Simulation summary

Compound; Space group; Method; Remark; Excess enthalpy over a mechanical mixture of C2/c CaC2N2S2 and C2/c CdC2N2S2 [meV atom⁻¹]
CaCdC4N4S4; C2; PET-MAD-S 1.6 (machine-learned potential); doubtful: the cell and its end members may not have kept one structure; 8.010